crystal	symmetry	theory	ρλ along the c-axis [10⁻¹⁶ Ω m²]
Ru$_{3}$CuAl$_{2}$	P4/mmm	r²SCAN	8.820